First-principles data

ScAuS2 (P3m1); AM05; volume per atom 20.0 Å³ per atom
tetragonal AgNi₂AlO₄ (I4̄2m), +2.4% (110) biaxial strain; PBEsol+DMFT; maximum long-time d-shell magnetic moment in the paramagnetic phase 1.890 μB; maximum instantaneous local moment of a d shell 1.923 μB
monoclinic RbKTl₂Br₂Cl₂ (P2/m); mBEEF; ΔEf -1.62 eV per atom
Fe2Si (P-3m1), +0.5% biaxial strain in the (0001) plane; WC; theoretical bandgap 0.00 eV